| Compound | System | Functional | Remark | Cell parameter a [Å] | Length of lattice vector c [Å] |
|---|---|---|---|---|---|
| zeta′-Au5Sn | In on the Au site (In_Au) (next to 10 Au and 2 Sn), 1 out of 20 | r2SCAN meta-GGA | doubtful: the k-mesh, or the interpolation on it, may be too coarse | 5.180 | 14.41 |